DFT results

Crystal & System & Theory & Remark & Result \\
\hline
Si(100)-(2×1) passivated with one Cl per dimer atom (two per dimer) & etch step (*Si)2(*SiCl)SiCl + Br(g) → Si-Br-Si, with the radical bridging the two atoms whose bond has parted (Br• breaking the Si-Si dimer bond), 1.18 nm² surface cell & rev-vdW-DF2//r2SCAN+rVV10 & r2SCAN+rVV10 missed its lab check on barriers; a barrierless path may exist; other bonds change too; semilocal DFT tends to lower or remove radicals' barriers; the path was followed in a higher electronic state; the saddle covers only part of the step; without the halogen atom's spin-orbit coupling & E$_{TS}$ − E$_{separated}$ reactants -0.27 eV \\
α-cristobalite SiO$_{2}$(101) terminated by 4.9 non-geminal single silanol groups per nm² & reaction O-Ta(NMe2)4* + OH → O-Ta(NMe2)3(OH)* + NMe2 (ligand's substitution by a radical; following O-H* + Ta(NMe2)5 → O-Ta(NMe2)4* + HNMe2; the grafted Ta is bonded to one O of the surface), 1.63 nm² surface cell & rev-vdW-DF2//r2SCAN+rVV10 & not checked against measurements; a lower path may exist; the saddle may be that of another motion & E$_{TS}$ − E(separated reactants) -1.80 eV; reverse barrier height with respect to an intermediate 0.35 eV \\
amorphous Si$_{3}$N$_{4}$ slab bearing 4.3 NH$_{2}$ and 4.3 NH per square nanometer of surface & etch step (*N)2(*NH)SiF + HF(g) + HF(g) → (*N)(*NH)SiF2 + *NH + HF(g) (HF breaking the Si-N back bond (to *N), with a second HF as the proton's relay), central Si with r(Si–F) = 1.61 Å and r(Si–N) = 1.70, 1.78, 1.82 Å before reaction, scissile bond 1.78 Å, A$_{cell}$ = 1.16 nm² & RPBE//r2SCAN+rVV10 & r2SCAN+rVV10 missed its lab check on barriers; a higher saddle may lie on the way; its edge-sharing tetrahedra may be unusually reactive; one patch of a glass that a learned potential made; one site of one small amorphous model; the surface is metastable, as it has a lower form & energy of the transition state with respect to the infinitely separated reactants 0.59 eV; E(TS) − E(adsorbed products) 1.59 eV \\
silicon oxycarbide (amorphous, 9 at% C, 0 at% H, model formula Si$_{42}$C$_{10}$O$_{64}$) & reaction Si-C + HCl → Si-Cl + H-C of one molecule with one Si-C bond, for cleavage of one typical Si–C bond of length 1.89 Å, Si center bound to 2 O and 2 C, departing C bound to 4 Si, angles at C of 84°, 103° and 112° to the bond & rev-vdW-DF2 on r2SCAN+rVV10 geometries & barely checked against measurements; the glass is a bond-switching model; other bonds change too; probably about 0.2 eV too low, to judge by coupled cluster on molecules & E$_{TS}$ (vs. free gas + empty glass) 4.21 eV; activation energy relative to the molecule's lowest-energy state next to the bond 2.67 eV \\